Calculated properties

Calculations on Ca2Ge4Pd3Rh (No. 115) with DFT (r2SCAN) yield a shortest Pd–Ge distance of 2.48 Å, a shortest Rh–Ge distance of 2.49 Å and a shortest Ca–Pd distance of 3.16 Å.
With r²SCAN+rVV10, we obtain for CaIn6Te10 (No. 5) a shortest In–Te distance of 2.74 Å and a shortest Ca–Te distance of 3.22 Å.
With r²SCAN+U, we obtain for Br7Ce2Na2 (No. 44) a shortest Na–Br distance of 2.95 Å and a shortest Ce–Br distance of 3.01 Å.
With DFT (r2SCAN), we obtain for Ba2GaIn4Mg3 (No. 115) a shortest Mg–In distance of 2.88 Å, a shortest In–Ga distance of 2.89 Å and a shortest Ba–In distance of 3.67 Å.
Calculations on MgRhIn4 (I4/mcm) with DFT (r2SCAN) yield a shortest Mg–Rh distance of 2.72 Å and a shortest Rh–In distance of 2.85 Å.
Calculations on CoY3Zn (No. 2) with DFT (r2SCAN) yield a nearest-neighbour Co–Co distance of 2.22 Å, a nearest-neighbour Zn–Zn distance of 2.57 Å and a shortest Y–Co distance of 2.77 Å.
Calculations on LiFe2Br6 (C2/c) with r²SCAN+U+rVV10 yield a shortest Fe–Br distance of 2.36 Å and a shortest Li–Br distance of 2.49 Å.
Calculations on ScTi3C2S2 (P3m1) with DFT (r2SCAN) yield a shortest Ti–C distance of 2.17 Å, a shortest Sc–C distance of 2.28 Å and a shortest Ti–S distance of 2.51 Å.
Calculations on CaLaZn4 (No. 44) with DFT (r2SCAN) yield a nearest-neighbour Zn–Zn distance of 2.62 Å, a shortest Ca–Zn distance of 3.12 Å and a shortest La–Zn distance of 3.14 Å.
With DFT (r2SCAN), we obtain for Ca2InGaF8 (P2/m) a shortest Ga–F distance of 1.88 Å, a shortest Ca–F distance of 2.25 Å and a shortest In–F distance of 2.42 Å.
With DFT (r2SCAN), we obtain for CaPt2Sn4 (No. 62) a shortest Pt–Sn distance of 2.73 Å and a shortest Ca–Sn distance of 3.21 Å.
With DFT (r2SCAN), we obtain for B4MgPt12 (No. 204) a shortest Pt–B distance of 2.11 Å and a shortest Mg–Pt distance of 2.85 Å.
Calculations on AsCaO6Pd (No. 149) with DFT (r2SCAN) yield a shortest As–O distance of 1.83 Å, a shortest Pd–O distance of 1.97 Å and a shortest Ca–O distance of 2.36 Å.
Calculations on LaNNiP (No. 129) with DFT (r2SCAN) yield a shortest P–N distance of 1.72 Å, a shortest Ni–P distance of 2.24 Å and a shortest La–N distance of 2.50 Å.
Calculations on RbTb2CuS4 (Cmcm) with DFT (r2SCAN) yield a shortest Cu–S distance of 2.33 Å, a shortest Tb–S distance of 2.71 Å and a shortest Rb–S distance of 3.21 Å.
Calculations on CoFeRhS4 (No. 91) with DFT (r2SCAN) yield a shortest Co–S distance of 2.22 Å, a shortest Rh–S distance of 2.37 Å and a shortest Fe–S distance of 2.41 Å.
With DFT (r2SCAN), we obtain for Ag2Ca2In (No. 15) a nearest-neighbour Ag–Ag distance of 2.76 Å, a shortest Ag–In distance of 2.87 Å and a shortest Ca–Ag distance of 3.14 Å.
With r²SCAN+U, we obtain for Co3Cu2Mn3O16 (No. 8) a shortest Co–O distance of 1.81 Å, a shortest Mn–O distance of 1.86 Å and a shortest Cu–O distance of 1.87 Å.
Calculations on Al2Co2IrMn2Ni (No. 115) with DFT (r2SCAN) yield a shortest Mn–Co distance of 2.49 Å, a shortest Mn–Ni distance of 2.49 Å, a shortest Co–Al distance of 2.50 Å and a shortest Ir–Al distance of 2.53 Å.
Calculations on Cs2KLuF6 (I4/m) with DFT (r2SCAN) yield a shortest Lu–F distance of 2.13 Å, a shortest K–F distance of 2.57 Å and a shortest Cs–F distance of 3.16 Å.
Calculations on dashkovaite (magnesium formate dihydrate) with r²SCAN+rVV10 yield a shortest H–O distance of 0.98 Å, a shortest H–C distance of 1.10 Å, a shortest C–O distance of 1.25 Å and a shortest Mg–O distance of 2.04 Å.
Calculations on O6Rb5Tc2 (No. 15) with DFT (r2SCAN) yield a shortest Tc–O distance of 1.85 Å and a shortest Rb–O distance of 2.81 Å.
With r²SCAN+rVV10, we obtain for S4SnTl2Zn (No. 121) a shortest Zn–S distance of 2.39 Å, a shortest Sn–S distance of 2.42 Å and a nearest-neighbour Tl–Tl distance of 3.20 Å.
Calculations on CuGaPtRh (No. 216) with DFT (r2SCAN) yield a shortest Pt–Cu distance of 2.59 Å, a shortest Pt–Ga distance of 2.59 Å and a shortest Rh–Cu distance of 2.59 Å.
Calculations on BiK3S3 (No. 198) with r²SCAN+rVV10 yield a shortest Bi–S distance of 2.55 Å and a shortest K–S distance of 3.12 Å.
With r²SCAN+rVV10, we obtain for AgBrCl2Rb (No. 123) a shortest Ag–Cl distance of 2.54 Å, a shortest Ag–Br distance of 2.64 Å and a shortest Rb–Br distance of 3.59 Å.
With r²SCAN+U, we obtain for CLiO4V (No. 14) a shortest C–O distance of 1.24 Å, a shortest V–O distance of 1.92 Å and a shortest Li–O distance of 1.99 Å.
With DFT (r2SCAN), we obtain for NpO8PaSr2 (No. 10) a shortest Np–O distance of 1.91 Å, a shortest Pa–O distance of 2.05 Å and a shortest Sr–O distance of 2.46 Å.
Calculations on PbRa4S5 (No. 79) with r²SCAN+rVV10 yield a shortest Pb–S distance of 2.70 Å and a shortest Ra–S distance of 3.23 Å.
Calculations on CsMg2NaP2 (No. 99) with r²SCAN+rVV10 yield a shortest Mg–P distance of 2.57 Å, a shortest Na–Mg distance of 3.18 Å and a shortest Cs–P distance of 3.60 Å.
With DFT (r2SCAN), we obtain for Mo2Ti6Zn (No. 12) a nearest-neighbour Mo–Mo distance of 2.63 Å, a shortest Ti–Mo distance of 2.66 Å and a shortest Ti–Zn distance of 2.74 Å.
With r²SCAN+rVV10, we obtain for I6InNa3Rb2 (No. 12) a shortest Na–I distance of 3.22 Å, a shortest In–I distance of 3.51 Å and a shortest Rb–I distance of 3.55 Å.